formula	symmetry	system	functional	result
LaSb2	Cmce	(110) surface, 4.5 Å film	DFT (PBE)	surface energy γ 0.40 J m-2
ScGaAlInO6	R3	-	MACE-MPA-0 (machine-learned potential)	Debye temperature from elastic constants 593.9 K